Calculated properties

- Mn4SiB2 (space group C2/m): r2SCAN mass density 6.40 g/cm3, decomposition energy (negative if stable) 110 meV atom⁻¹, crystal binding energy relative to isolated atoms 4.59 eV atom⁻¹, density of states at the Fermi energy 0.46 per eV per atom